Simulation summary

[LDA] FeB-type TiSi (space group Pnma), (001) surface, 4.9 Å film: mean nearest-neighbor separation = 2.434 Å, slab thickness between the outermost nuclei = 4.274 Å, closest atom–atom distance = 2.352 Å
[PBEsol] stannic oxide, film with its surfaces parallel to the (001) planes, about 8 Å thick, with Hf for the outermost Sn: mean nearest-neighbor separation = 1.991 Å, distance between the outermost atomic planes = 6.416 Å, nearest-neighbour distance from a substitution site to the rest of the slab = 1.947 Å
[PBEsol] Pb3SSeTe (space group P3m1), (11-20) surface plane, 10.9 Å film: mean nearest-neighbor separation = 2.809 Å, slab thickness between the outermost nuclei = 9.018 Å, closest atom–atom distance = 2.625 Å
[PBEsol] Pd3P, film with its surfaces parallel to the (010) planes, about 7 Å thick, with Pt for the outermost Pd: mean nearest-neighbor separation = 2.242 Å, distance between the outermost atomic planes = 5.488 Å, nearest-neighbour distance from a substitution site to the rest of the slab = 2.231 Å
[PBEsol] PbBi (space group P21/m), (010) surface plane, 9.0 Å film: mean nearest-neighbor separation = 3.136 Å, slab thickness between the outermost nuclei = 6.608 Å, closest atom–atom distance = 3.047 Å
[PBEsol] MoSi2C3 (space group Imm2), (010) surface plane, 19.2 Å film: mean nearest-neighbor separation = 1.874 Å, slab thickness between the outermost nuclei = 17.69 Å, closest atom–atom distance = 1.772 Å
[PBE] GaAlSbBi, film with its surfaces parallel to the (11-20) planes, about 9 Å thick (on the ordered crystal's own axes), with As for the outermost Bi: mean nearest-neighbor separation = 2.608 Å, distance between the outermost atomic planes = 7.010 Å, nearest-neighbour distance from a substitution site to the rest of the slab = 2.487 Å
[PBEsol] NiCuAl2 (space group Imm2), (100) surface plane, 4.1 Å film: mean nearest-neighbor separation = 2.421 Å, slab thickness between the outermost nuclei = 2.886 Å, closest atom–atom distance = 2.398 Å
[PBE+D3(BJ)] BiSb3Se2Te4 (space group Cm), two-dimensional structure, 2 layers: mean nearest-neighbor separation = 2.979 Å, distance between the outermost atomic planes = 17.00 Å, mean interlayer spacing ⟨d⟩ = 9.876 Å
[r2SCAN] HfTaNbC3 (space group Imm2), (010) surface plane, 6.7 Å film: mean nearest-neighbor separation = 2.189 Å, slab thickness between the outermost nuclei = 4.609 Å, closest atom–atom distance = 2.089 Å
[LDA] ordered YSc0.5In0.5N2 (space group R-3m), (11-20) surface plane, 8.3 Å film: mean nearest-neighbor separation = 2.199 Å, slab thickness between the outermost nuclei = 6.650 Å, closest atom–atom distance = 2.112 Å
[LDA] Ruddlesden-Popper dibarium stannate (space group I4/mmm), (001) surface plane, 19.8 Å film: mean nearest-neighbor separation = 2.221 Å, slab thickness between the outermost nuclei = 17.18 Å, closest atom–atom distance = 2.022 Å
[PBE] PbSb2O6 (space group P-31m): mean nearest-neighbor separation = 2.089 Å, unit-cell parameter a = 5.382 Å, lattice parameter c = 5.471 Å, average bond length from Sb to its 6 closest atoms = 2.025 Å [experimental value: a = 5.298, c = 5.375 Å (hexagonal, X-ray diffraction)]
[PBE] ordered Zr0.5Ti0.5Si, film with its surfaces parallel to the (010) planes, about 14 Å thick (on the ordered crystal's own axes), with Ta for the outermost Zr: mean nearest-neighbor separation = 2.518 Å, distance between the outermost atomic planes = 11.33 Å, nearest-neighbour distance from a substitution site to the rest of the slab = 2.517 Å
[PBE] orthorhombic MnCoSi, (100) surface plane, 11.4 Å film: mean nearest-neighbor separation = 2.320 Å, slab thickness between the outermost nuclei = 10.73 Å, closest atom–atom distance = 2.193 Å
[r2SCAN] beta1-NiZn (space group P4/mmm), (110) surface, 9.4 Å film: mean nearest-neighbor separation = 2.455 Å, slab thickness between the outermost nuclei = 7.791 Å, closest atom–atom distance = 2.411 Å
[PBEsol] KPtS6I (space group P312), (11-20) surface plane, 9.2 Å film: mean nearest-neighbor separation = 2.360 Å, slab thickness between the outermost nuclei = 8.685 Å, closest atom–atom distance = 2.019 Å
[PBE] cubic BAs (space group F-43m), (110) surface, 5.1 Å film: mean nearest-neighbor separation = 2.051 Å, slab thickness between the outermost nuclei = 3.796 Å, closest atom–atom distance = 2.038 Å
[PBEsol] orthorhombic NiGe (space group Pnma), (100) surface, 10.7 Å film: mean nearest-neighbor separation = 2.343 Å, slab thickness between the outermost nuclei = 9.901 Å, closest atom–atom distance = 2.307 Å
[r2SCAN] RuPt (space group P-6m2), (11-20) surface plane, 8.2 Å film: mean nearest-neighbor separation = 2.581 Å, slab thickness between the outermost nuclei = 6.774 Å, closest atom–atom distance = 2.477 Å
[PBEsol] LiAgF4 (space group P21/c), (001) surface plane, 8.1 Å film: mean nearest-neighbor separation = 1.855 Å, slab thickness between the outermost nuclei = 7.281 Å, closest atom–atom distance = 1.788 Å
[PBEsol] lutetium nickel borocarbide (space group I4/mmm), (100) surface plane, 3.4 Å film: mean nearest-neighbor separation = 1.794 Å, slab thickness between the outermost nuclei = 2.043 Å, closest atom–atom distance = 1.477 Å
[PBEsol] NbBSi2 (space group R3m), (11-20) surface plane, 6.2 Å film: mean nearest-neighbor separation = 2.111 Å, slab thickness between the outermost nuclei = 5.366 Å, closest atom–atom distance = 1.972 Å
[PBEsol] FeCoNi (space group P3m1), (11-20) surface plane, 4.9 Å film: mean nearest-neighbor separation = 2.367 Å, slab thickness between the outermost nuclei = 3.672 Å, closest atom–atom distance = 2.342 Å